| Compound | Theory | Remark | Result |
|---|---|---|---|
| amorphous Si0.539C0.461:H (24 at.% H, density 1.782 g/cm³) | r2SCAN+rVV10 | a learned potential made the glass | average nearest-neighbor bond length 1.908 angstrom; E_form 0.147 eV/atom; scalar pressure -2.2 GPa |
| amorphous Si-B-Mg-O (cation ratio Si:B:Mg = 54:27:19) | r2SCAN+rVV10 | a learned potential made the glass | average nearest-neighbor bond length 1.659 angstrom; E_form -2.84 eV/atom |